First-principles data

We ran DFT-HSE06 on Pt<sub>Ti</sub> in rutile TiO<sub>2</sub> (charge -1, spin 1/2, about D2h symmetry, nucleus: Pt with 6 O at 2.02 to 2.08 Å, part of the defect and with the most spin) and found that its net spin on the atom (in its Voronoi cell) is 0.457 electrons, its net s spin on the atom (in its PAW sphere) is 0.005 electrons, its net p spin on the atom (in its PAW sphere) is 0.001 electrons and its net d spin on the atom (in its PAW sphere) is 0.462 electrons. We ran DD-PBE0 on HSE06 geometries on Mo<sub>Si</sub> in 3C-SiC (space group F-43m, #216) (3C polytype, charge 0, spin 1, about Td symmetry, nucleus: Si with 4 C at 1.89 Å, 4.36 Å from the atom with the most spin, mean of 6 alike) and found that its net spin on the atom (in its Voronoi cell) is 0.001 electrons. We ran PBEsol on HSE06 geometries on the N<sub>O</sub>–N<sub>O</sub> complex in rutile SnO<sub>2</sub> (space group P4<sub>2</sub>/mnm, #136) (charge 0, spin 1, about C2h symmetry, nucleus: Sn with 5 O at 2.04 to 2.08 Å and 1 N at 2.11 Å, 2.11 Å from the atom with the most spin, mean of 4 alike) and found that its net spin on the atom (in its Voronoi cell) is -0.005 electrons. We ran DD-PBE0 on HSE06 geometries on Li<sub>Ga</sub> in GaP (charge -1, spin 1/2, about C3v symmetry, nucleus: Ga with 4 P at 2.34 to 2.38 Å, 2.34 Å from the atom with the most spin, mean of 3 alike) and found that its net spin on the atom (in its Voronoi cell) is 0.004 electrons. We ran PBEsol on HSE06 geometries on the Fe<sub>i</sub>–Au<sub>Si</sub> complex in Si (charge -1, spin 2, about Cs symmetry, nucleus: Si with 3 Si at 2.33 to 2.34 Å, 1 Au at 2.41 Å and 1 Fe at 2.88 Å, 2.88 Å from the atom with the most spin) (remark: the ground state is unsure; another electronic state than HSE06's; not a gapped ground state in this method) and found that its net spin on the atom (in its Voronoi cell) is 0.077 electrons. When the V<sub>O</sub>–Nb<sub>Zr</sub> complex in m-ZrO<sub>2</sub> (charge +2, spin 1/2, on the O site with 3 Zr at a mean 2.09 Å, about C1 symmetry, nucleus: Nb with 6 O at 1.93 to 2.24 Å, part of the defect and with the most spin) is calculated with DD-PBE0 on HSE06 geometries, the net spin on the atom (in its Voronoi cell) is 0.680 electrons. We ran r²SCAN on HSE06 geometries on the V<sub>Hf</sub>–F<sub>O</sub> complex in zircon-type HfSiO<sub>4</sub> (charge 0, spin 1/2, about C1 symmetry, nucleus: Hf with 8 O at 2.11 to 2.27 Å, 4.59 Å from the atom with the most spin) (remark: this charge is never the stable one) and found that its net spin on the atom (in its Voronoi cell) is -0.001 electrons. When the N<sub>O</sub>–F<sub>O</sub> complex in hexagonal La<sub>2</sub>O<sub>3</sub> (charge -1, spin 1/2, on the O site with 6 La at a mean 2.73 Å and the O site with 4 La at a mean 2.39 Å, about Cs symmetry, nucleus: La with 1 N at 2.33 Å, 5 O at 2.35 to 2.89 Å and 1 F at 2.82 Å, 3.73 Å from the atom with the most spin, mean of 2 alike) is calculated with DFT-HSE06 (remark: this charge is never the stable one; the defect's images may have set the spin's place), the net spin on the atom (in its Voronoi cell) is 0.043 electrons, the net p spin on the atom (in its PAW sphere) is 0.001 electrons, the net d spin on the atom (in its PAW sphere) is 0.018 electrons and the net f spin on the atom (in its PAW sphere) is 0.006 electrons. When La on Hf's site next to a vacancy of O in HfZrO4 (space group Pc) (polar orthorhombic phase, Hf and Zr in alternate (001) planes, charge +2, spin 1/2, on the O site with 2 Hf and 1 Zr at a mean 2.11 Å, about C1 symmetry, nucleus: Hf with 7 O at 2.09 to 2.20 Å, 2.14 Å from the atom with the most spin) is calculated with DFT-HSE06 (remark: the defect's images may have set the spin's place), the net spin on the atom (in its Voronoi cell) is -0.009 electrons, the net p spin on the atom (in its PAW sphere) is -0.001 electrons and the net d spin on the atom (in its PAW sphere) is -0.009 electrons. We ran r²SCAN on HSE06 geometries on Pd on C's site in C (space group Fd-3m) (charge +1, spin 1/2, about C3v symmetry, nucleus: C with 4 C at 1.54 to 1.57 Å, 2.55 Å from the atom with the most spin, mean of 6 alike) and found that its net spin on the atom (in its Voronoi cell) is 0.010 electrons. We ran r²SCAN on HSE06 geometries on the V<sub>Ga</sub>–Si<sub>As</sub> complex in GaAs (charge -1, spin 1/2, about Cs symmetry, nucleus: Ga with 4 As at 2.45 to 2.47 Å, 2.46 Å from the atom with the most spin) (remark: this charge is never the stable one) and found that its net spin on the atom (in its Voronoi cell) is 0.010 electrons. We ran DD-PBE0 on HSE06 geometries on the Zr<sub>Al</sub>–Be<sub>Al</sub> complex in AlN (charge +1, spin 1/2, about C1 symmetry, nucleus: Zr with 5 N at 2.02 to 2.90 Å, part of the defect, 3.79 Å from the atom with the most spin) and found that its net spin on the atom (in its Voronoi cell) is -0.001 electrons. When Cr<sub>Si</sub> in zincblende Si<sub>0.5</sub>Ge<sub>0.5</sub> (an ordered alloy, charge -1, spin 3/2, about C3v symmetry, nucleus: Si with 4 Ge at 2.40 Å, 7.85 Å from the atom with the most spin, mean of 6 alike) is calculated with DFT-HSE06 (remark: may be spin-contaminated), the net spin on the atom (in its Voronoi cell) is -0.009 electrons, the net s spin on the atom (in its PAW sphere) is -0.001 electrons and the net p spin on the atom (in its PAW sphere) is -0.004 electrons. When the Si<sub>Al</sub>–Cl<sub>O</sub> complex in alpha-Al<sub>2</sub>O<sub>3</sub> (charge +1, spin 1/2, about C1 symmetry, nucleus: Cl with 3 Al at 2.12 to 2.23 Å and 1 Si at 2.38 Å, part of the defect, 2.38 Å from the atom with the most spin) is calculated with PBEsol on HSE06 geometries (remark: this charge is never the stable one), the net spin on the atom (in its Voronoi cell) is 0.106 electrons. We ran PBEsol on HSE06 geometries on Tc on Hf's site in monoclinic HfO2 (space group P21/c) (charge -1, spin 1, about C1 symmetry, nucleus: Tc with 6 O at 2.00 to 2.23 Å, part of the defect and with the most spin) and found that its net spin on the atom (in its Voronoi cell) is 1.613 electrons. When the V<sub>N</sub>–Hf<sub>Si</sub> complex in β-Si<sub>3</sub>N<sub>4</sub> (charge -2, spin 1/2, on the N site with 3 Si at a mean 1.74 Å, about Cs symmetry, nucleus: Si with 4 N at 1.68 to 1.76 Å, 3.06 Å from the atom with the most spin) is calculated with DD-PBE0 on HSE06 geometries, the net spin on the atom (in its Voronoi cell) is 0.059 electrons.